First-principles data

We ran r2SCAN+rVV10 on rescaled PBEsol geometries on the (20-21) surface of Co in P63/mmc (unreconstructed, terrace ending in a close pair of planes, vicinal to (10-11), second lowest-energy edge termination in PBEsol, whose least coordinated atom is Co with 6 neighbours) (remark: not checked against measurements; a single point with large forces left, so relaxing it would change the energy) and found that its γ_surf is 3.08 J m-2. Experiment gives Co (Fm-3m) a mean surface energy of 2.282 J/m² (high temperature, near melting point).